Calculated properties

Task: estimate the HSE06 on r2SCAN geometries result for an In atom (bonded to 5 O; 2.93 Å from the defect) at an O vacancy (charge 0; the missing O was bonded to 1 In, 1 Ga and 2 Zn; nearest metals Zn at 1.5 Å, Ga at 2.0 Å, Zn at 2.3 Å, In at 2.9 Å and Ga at 3.3 Å) in amorphous-phase InGaZnO4 (remark: such values missed their lab check, which had only other elements; a learned potential made the glass).
Answer: ¹¹⁵In nuclear quadrupole coupling constant (C_Q) 246 MHz

Q: What does HSE give for an O vacancy near the interface of Al2O3 on GaN(0001) (2.9 Å into the amorphous Al2O3 from interface 2, the N face, (000-1), of GaN against Al2O3, at a site bonded to 3 Al) (remark: one site in one model; a metastable level; this method missed its lab check)?
A: The ε(+1/0) − E_VBM, GaN is 1.30 eV, the E_CBM(GaN) − ε(+1/0) is 1.91 eV, the +1/0 CTL referenced to the VBM of amorphous Al2O3 is 2.44 eV and the E_CBM(a-Al2O3) − ε(+1/0) is 3.00 eV.

Q: What does RPBE//r2SCAN+rVV10 give for the reaction SiH4(g) → SiH3* + H* (dissociative adsorption) at the two atoms of the upper terrace's last dimer (bare Si and bare Si) on otherwise H-covered Si(001)-2×1 with rebonded SB steps (4.73 nm² cell) (remark: not checked against measurements)?
A: The E_ads before reaction (negative = bound) is 0.17 eV and the energy of reaction, from isolated reactants to product is -1.81 eV.

Q: What does DD-PBE0 on HSE06 geometries give for a complex of a vacancy on the O sublattice and an In substitutional on Hf in monoclinic hafnium dioxide (charge -2, spin 1/2, on the O site with 3 Hf at a mean 2.08 Å, about C1 symmetry, nucleus: Hf with 6 O at 2.10 to 2.24 Å, with the most spin)?
A: The N↑ − N↓ in the atom's Voronoi cell is 0.370 electrons.

Task: estimate the harmonic transition-state theory on rev-vdW-DF2 result for the reaction SiHCH3* → SiCH3* + H* on Ni/Si-terminated NiSi(111) (remark: this method missed its lab check on barriers; the surface itself rearranges; the saddle is mainly another motion than the bond's breaking).
Answer: log10 of the rate constant of the forward reaction in s⁻¹ at 200 °C 9.9, log10 of the rate constant of the forward reaction in s⁻¹ at 300 °C 10.4, log10 of the rate constant of the forward reaction in s⁻¹ at 400 °C 10.8 and log10 kb (s⁻¹ per site, unit coverages) at 300 °C 2.4

Q: What does ωB97M-V/SMD//B3LYP-D4 give for the first transition state for cleavage of the Ga–O bond in the Ga2O3 cluster model Ga(OH)F(H2O)-OGa(OH)2(H2O) by HF2⁻ in aqueous solution (3 further explicit waters, etchant at 1 mol/L, a path on which the metal first binds the new group; at this point: Ga-F forms)?
A: The Wiberg bond order (WBO) of the gallium–oxygen bond to the leaving group is 0.50, the partial charge on the central Ga from IAO population analysis is 1.42 e, the leaving-oxygen IAO charge is -0.84 e and the Wiberg bond order (WBO) of the forming gallium–fluorine bond is 0.15.

Q: What does r2SCAN+rVV10 give for an Ag substitutional on B in hexagonal boron nitride (remark: this charge state isn't settled)?
A: The Ag–N nearest-neighbour bond length for charge +1 is 1.99 angstrom, the magnitude of the Ag displacement from its lattice site for defect charge +1 is 1.34 angstrom, the Ag–N nearest-neighbour bond length for charge 0 is 2.12 angstrom and the magnitude of the Ag displacement from its lattice site for defect charge 0 is 1.29 angstrom.

Task: estimate the HSE06 on r2SCAN geometries result for a Zn atom (bonded to 4 O; 3.19 Å from the defect) at an O vacancy (charge +2; the missing O was bonded to 1 In and 2 Ga; nearest metals In at 2.1 Å, Ga at 2.6 Å, Ga at 2.7 Å, Zn at 3.2 Å and In at 3.3 Å) in amorphous phase of In-Ga-Zn-O with 2:1:1 cation stoichiometry (remark: such values missed their lab check; a learned potential made the glass).
Answer: ⁶⁷Zn quadrupole coupling C_Q (eQV_zz/h) 29.1 MHz

Q: What does GGA-PBEsol give for La-doped polar orthorhombic Hf0.5Zr0.5O2 (Pca2₁) with La on 18.8% of cation sites and charge-compensating vacancies on 4.69% of O sites (fully relaxed (zero stress), one Hf13Zr13La6O61 SQS realization, single ferroelectric domain, Voigt axes 1 ∥ long lattice vector and 3 ∥ P counted from fluorite) (remark: not checked against measurements)?
A: The elastic stiffness constant C11 is 304 GPa, the elastic stiffness constant C22 is 325 GPa, the elastic stiffness constant C33 is 322 GPa, the elastic stiffness constant C23 is 122 GPa, the elastic stiffness constant C13 is 111 GPa and the elastic stiffness constant C12 is 123 GPa.

Q: What does HSE give for a complex of a C substitutional on Si and an As substitutional on Si in quartz (silicon(IV) oxide) (space group P3_221) (charge 0, spin 1/2, about C1 symmetry, nucleus: O with 1 C at 1.38 Å and 1 As at 1.90 Å, 1.9 Å from the atom with the most spin) (remark: this charge is never the stable one)?
A: The ¹⁷O A_iso is -97.2 MHz, the oxygen-17 anisotropic hyperfine constant b, defined by A∥ = a + 2b is -49.0 MHz, the ¹⁷O nuclear quadrupole coupling e²Qq/h is -9.50 MHz, the quadrupolar asymmetry parameter ηQ is 0.89, the N↑ − N↓ in the atom's Voronoi cell is 0.264 electrons and the s-orbital spin population in the atom's PAW sphere is 0.013 electrons.

Task: estimate the RPBE result for a Sc substitutional on Ti in C54 titanium disilicide (remark: not checked against measurements).
Answer: relaxation volume 6.9 Å^3, slope of the defect formation energy versus biaxial strain in the (001) plane (tensile positive) -82 meV/% and strain derivative of the defect formation energy under uniaxial tension along [100] -37 meV/%

Task: estimate the GGA-PBEsol result for w-GaN:Sc with Sc at 25% of cation sites (+3% biaxially strained (0001) film, disorder represented by a single Ga36Sc12N48 SQS, concerted polarization flip through the flat-layered hexagonal structure).
Answer: spontaneous polarisation along c, taken as half the switched charge 106.7 μC/cm²